Calculated properties

When Mo<sub>2</sub>Co<sub>3</sub>Al (Cmmm) is calculated with r²SCAN, the D(E) averaged from about 0.2 eV below to about 0.2 eV above E<sub>F</sub> is 0.701 states/eV per atom.
When Fe4Pt4Ni (I4/mmm) is calculated with GGA-PBEsol, the D(E) averaged from about 0.2 eV below to about 0.2 eV above E<sub>F</sub> is 1.051 states/eV per atom, the spin polarization near E<sub>F</sub> is -51.79 % and the largest single-site spin moment (m<sub>max</sub>) is 2.865 μ_B.
When LaLu5IrSe2 (Amm2) is calculated with GGA-PBEsol, the D(E) averaged from about 0.2 eV below to about 0.2 eV above E<sub>F</sub> is 0.717 states/eV per atom, the G<sub>Hill</sub> is 32.92 GPa, the polycrystalline Young's modulus (Hill) is 84.59 GPa, the Poisson's ratio (Voigt–Reuss–Hill average) is 0.285, the longitudinal wave velocity of the polycrystalline aggregate is 3.171 km/s and the transverse acoustic velocity v<sub>T</sub> in polycrystalline form is 1.739 km/s.
When Mo<sub>5</sub>V<sub>3</sub> (Cmmm) is calculated with r²SCAN, the D(E) averaged from about 0.2 eV below to about 0.2 eV above E<sub>F</sub> is 0.483 states/eV per atom.
We ran r²SCAN on PbCd4Se5 (I4/mmm) and found that its D(E) averaged from about 0.2 eV below to about 0.2 eV above E<sub>F</sub> is 0.076 states/eV per atom.
When WTlCl<sub>6</sub> (F-43m) is calculated with LDA, the D(E) averaged from about 0.2 eV below to about 0.2 eV above E<sub>F</sub> is 0.784 states/eV per atom.
When Mn<sub>5</sub>Pt (P-62m) (on the lattice of Mn5Ni) is calculated with TPSS, the D(E) averaged from about 0.2 eV below to about 0.2 eV above E<sub>F</sub> is 1.142 states/eV per atom.
We ran AM05 on vanadium sesquisulfide (R-3c) (remark: doubtful: the average over energy may be far from the value at the Fermi level itself, and can even change the other way) and found that its D(E) averaged from about 0.2 eV below to about 0.2 eV above E<sub>F</sub> is 0.607 states/eV per atom.
We ran GGA-PBEsol on Sc<sub>3</sub>TlO (Pm-3m) and found that its D(E) averaged from about 0.2 eV below to about 0.2 eV above E<sub>F</sub> is 0.612 states/eV per atom, its G<sub>Hill</sub> is 69.88 GPa, its polycrystalline Young's modulus (Hill) is 172.9 GPa, its C11 is 203.9 GPa, its C12 is 62.50 GPa and its C44 is 69.36 GPa.
When Au<sub>8</sub>Ag (I4/mmm) (+1% uniaxial strain along [110]) is calculated with r2SCAN+rVV10 (remark: doubtful), the D(E) averaged from about 0.2 eV below to about 0.2 eV above E<sub>F</sub> is 0.236 states/eV per atom.
When Mo<sub>3</sub>Au<sub>5</sub> (Cmmm) (at 6 GPa) is calculated with SOGGA, the D(E) averaged from about 0.2 eV below to about 0.2 eV above E<sub>F</sub> is 1.128 states/eV per atom.
We ran GGA-PBEsol on NiTaF<sub>6</sub> (Fm-3m) (on the lattice of PdTaF6) and found that its D(E) averaged from about 0.2 eV below to about 0.2 eV above E<sub>F</sub> is 0.668 states/eV per atom, its spin polarization near E<sub>F</sub> is -99.92 % and its largest single-site spin moment (m<sub>max</sub>) is 0.997 μ_B.
When Hf<sub>2</sub>Co<sub>3</sub>Ni<sub>4</sub> (C2/m) (-2.4% biaxial strain in the (010) plane, other dimensions held) is calculated with r²SCAN, the D(E) averaged from about 0.2 eV below to about 0.2 eV above E<sub>F</sub> is 0.698 states/eV per atom, the spin polarization near E<sub>F</sub> is -31.30 %, the largest single-site spin moment (m<sub>max</sub>) is 1.493 μ_B, the strain energy is 22.06 meV/atom and the mean in-plane normal stress in the tension-positive convention is -12.06 GPa.
We ran WC on FeGa<sub>2</sub> (P4/mmm) (remark: not the ground state; doubtful) and found that its D(E) averaged from about 0.2 eV below to about 0.2 eV above E<sub>F</sub> is 0.688 states/eV per atom and its average Fermi velocity is 4.112 10⁵ m/s.
We ran HSE06 on MgPd4Zn3 (P4/mmm) and found that its D(E) averaged from about 0.2 eV below to about 0.2 eV above E<sub>F</sub> is 0.188 states/eV per atom.
When Ni<sub>2</sub>Al<sub>3</sub> (I4/mmm) is calculated with LDA, the D(E) averaged from about 0.2 eV below to about 0.2 eV above E<sub>F</sub> is 0.266 states/eV per atom.
When rock-salt scandium phosphide (Fm-3m) is calculated with TPSS, the D(E) averaged from about 0.2 eV below to about 0.2 eV above E<sub>F</sub> is 0.123 states/eV per atom.
When Ti<sub>4</sub>VN<sub>4</sub> (I4/m) is calculated with LDA, the D(E) averaged from about 0.2 eV below to about 0.2 eV above E<sub>F</sub> is 0.486 states/eV per atom.
We ran GGA-PBEsol on Ru3CoAgAl4 (Fmm2) (remark: doubtful: the average over energy may be far from the value at the Fermi level itself, and can even change the other way) and found that its D(E) averaged from about 0.2 eV below to about 0.2 eV above E<sub>F</sub> is 0.770 states/eV per atom.
When Ti<sub>3</sub>STe<sub>5</sub> (P3m1) (+2% biaxial strain in the (0001) plane) is calculated with BEEF-vdW, the D(E) averaged from about 0.2 eV below to about 0.2 eV above E<sub>F</sub> is 0.536 states/eV per atom.
We ran r²SCAN on Nb<sub>4</sub>GaC<sub>2</sub>Sb (P-6m2) (at 3 GPa) and found that its D(E) averaged from about 0.2 eV below to about 0.2 eV above E<sub>F</sub> is 0.354 states/eV per atom.
We ran HSE06 on La<sub>2</sub>HfO<sub>2</sub> (I4/mmm) and found that its D(E) averaged from about 0.2 eV below to about 0.2 eV above E<sub>F</sub> is 0.718 states/eV per atom.
We ran HSE06 on Sc<sub>5</sub>Ag<sub>4</sub>Cd (P4/mmm) and found that its D(E) averaged from about 0.2 eV below to about 0.2 eV above E<sub>F</sub> is 0.588 states/eV per atom.
When HfV<sub>2</sub>N (Cmmm) is calculated with GGA-PBEsol, the D(E) averaged from about 0.2 eV below to about 0.2 eV above E<sub>F</sub> is 1.030 states/eV per atom and the average Fermi velocity is 2.090 10⁵ m/s.